Computed values

Zn2SiSe4 (I-4), neutral Se vacancy (VSe); HSE06; change of the net moment by a vacancy: 0.00 μB